## reaction MoCp2Cl2* → Mo(cyclo[CCHCHCHCH])CpCl2* + H* on Mo(110) precovered with 11.4 O per nm², cell cross-section 1.75 nm^2
rev-vdW-DF2 results
remark: this method missed its lab check on clean surfaces' barriers; the layer has a lower arrangement that the search missed; the layer rearranges into a higher form than its reference, and a lower one may exist; any barrier to entering the layer is left out
energy of the transition state relative to the gas-phase reactant: -1.26 eV

## elementary step Ru(acac)3* → Ru(CH$_3$C(O)CHC(CH$_2$)O)(acac)2* + H* on Ru(0001) with 5.7 CO nm⁻² preadsorbed, 1.59 nm² cell, acac: acetylacetonate
RPBE//rev-vdW-DF2 results
remark: any barrier to entering the layer is left out
energy of the transition state relative to the gas-phase reactant: 2.66 eV